Simulation summary

When Ag8Cd4ZrSi3S16 in #119 is calculated with r²SCANh, the formation energy per atom is -0.7 eV per atom.
When a (2 1 1)-oriented surface of GdMnB4 in #55 is calculated with DFT (r2SCAN), the surface energy σ is 2.2 J/m^2.
When NiIrCl6 in #163 is calculated with r²SCAN+rVV10, the net spin moment is 0.1 μB/atom.
When the (10-10) surface of InZr3N2 in P63/mmc is calculated with RPBE, the RPBE adsorption energy of N is -1.23 eV.
We ran hybrid DFT (HSE06) on HgIn4Te3 in P-43m and found that its calculated band gap is 0.0 eV.
When Ag2InGaSe4 in #82 is calculated with hybrid DFT (HSE06), the formation energy per atom is -0.6 eV per atom.
We ran DFT (r2SCAN) on CuPt7N16 in #148 and found that its G-modulus is 175 GPa and its Young's modulus of elasticity is 436 GPa.
We ran DFT (r2SCAN) on Gd2HgO4 in #164 and found that its formation energy per atom is -2.8 eV per atom.